Within HSE06, the (100) surface of Pd5Se (space group C2/m) (7.7 Å film) is found to have a vacuum work function of 5.01 eV. Within rev-vdW-DF2, the (11-20) ordered Ba₂Si₀.₅Ge₀.₅ surface (space group R-3m) (11.1 Å film) is found to have a vacuum work function of 2.47 eV. Within r2SCAN, the (001) PtY₃ surface (space group Pnma) (12.9 Å film) is found to have a vacuum work function of 3.38 eV. The (100) facet of dicalcium cuprate (Ca₂CuO₃) (space group Immm) (9.7 Å film) was studied in HSEsol, where its vacuum work function equals 3.07 eV.